Task: estimate the EAM (force field) result for Zr2MoAu (Fm-3m) ((001) in-plane biaxial strain of +1%) (remark: without LO-TO splitting).
Answer: highest Γ-point phonon frequency 185 cm^-1

Q: What does DFT (PBEsol) give for Mo2CGe (R3m) (remark: without LO-TO splitting)?
A: The highest Γ-point phonon frequency is 592 cm^-1.

Q: What does HSE12 give for C15 TiCo2 ((110) in-plane biaxial strain of +3%) (remark: without LO-TO splitting)?
A: The highest Γ-point phonon frequency is 377 cm^-1.

Task: estimate the r2SCAN meta-GGA result for Lu2SSe2 (Immm) (remark: without LO-TO splitting).
Answer: highest Γ-point phonon frequency 276 cm^-1

Task: estimate the r2SCAN meta-GGA result for rock-salt scandium monoselenide (remark: without LO-TO splitting).
Answer: highest Γ-point phonon frequency 238 cm^-1

Task: estimate the HSE06 hybrid DFT result for Fe2CoZn (P4mm) (remark: without LO-TO splitting).
Answer: highest Γ-point phonon frequency 287 cm^-1

Q: What does rVV10 give for MgFePt2 (P4/mmm) ((001) in-plane biaxial strain of +1%) (remark: without LO-TO splitting)?
A: The highest Γ-point phonon frequency is 289 cm^-1.

Task: estimate the DFT (PBEsol) result for CdZn2SeTe2 (P2) (+2.4% uniaxial strain along [010], other dimensions held) (remark: without LO-TO splitting).
Answer: highest Γ-point phonon frequency 190 cm^-1

Q: What does PET-OMat-S (machine-learned potential) give for TiWSi (Pnma) (remark: without LO-TO splitting)?
A: The highest Γ-point phonon frequency is 444 cm^-1.

Task: estimate the DFT (PBEsol) result for Nb6Pt3CuNi2 (C2/m) (at a pressure of 20 GPa) (remark: without LO-TO splitting).
Answer: highest Γ-point phonon frequency 309 cm^-1

Q: What does CHGNet 0.3.0 (machine-learned potential) give for Pt8NiPd (P4/m) ((001) in-plane biaxial strain of +0.8%) (remark: without LO-TO splitting)?
A: The highest Γ-point phonon frequency is 156 cm^-1.

Q: What does DFT (PBEsol) give for Ti4RuPd (P4/mmm) ((001) in-plane biaxial strain of -1%) (remark: without LO-TO splitting)?
A: The highest Γ-point phonon frequency is 330 cm^-1.

Task: estimate the r2SCAN meta-GGA result for PbSi3 (P-4m2) (remark: without LO-TO splitting).
Answer: highest Γ-point phonon frequency 446 cm^-1

Task: estimate the DFT (PBEsol) result for AuNCO (Cmcm) (remark: without LO-TO splitting).
Answer: highest Γ-point phonon frequency 2188 cm^-1

Q: What does HISS give for CaCo2SiPb (I4mm) (remark: without LO-TO splitting)?
A: The highest Γ-point phonon frequency is 429 cm^-1.

Q: What does AM05 give for SrBeSbH (P3m1) (remark: without LO-TO splitting)?
A: The highest Γ-point phonon frequency is 1452 cm^-1.